First-principles data

Q: What does the study of a defect (r2SCAN, against HSE06's band edges, with one trapped carrier's self-interaction removed) give for an Ag_i center in 2H-zinc(II) sulfide?
A: The formation energy of the defect with the Fermi level at mid-gap, under growth conditions that favour it is 2.14 eV and the interstitial E_f at EF = Eg/2 (elemental chemical potential) is 2.14 eV.